Calculated properties

GFN1-xTB (tight binding) gives zinc-blende BP (F-43m) ((110)-plane biaxial strain: -2.4%) an E(ε) − E(0) of 17.82 meV/atom and an avg. in-plane stress (+ = tension) of -10.29 GPa. GGA-PBEsol predicts that GeSi<sub>2</sub>O<sub>6</sub> (C222) (uniaxial [001] strain of +2%) has an E(ε) − E(0) of 1.422 meV/atom and an applied uniaxial stress (σ > 0 for tension) of 1.622 GPa. PET-MAD-S 1.6 (machine-learned potential) gives MgZnO<sub>2</sub> (P3m1) ((0001)-plane biaxial strain: +1.5%) an E(ε) − E(0) of 4.590 meV/atom and an avg. in-plane stress (+ = tension) of 3.958 GPa. GGA-PBE gives Y4Pd4AlBi (P4/m) (-3% uniaxial strain along [100]) (remark: doubtful) an E(ε) − E(0) of 5.289 meV/atom.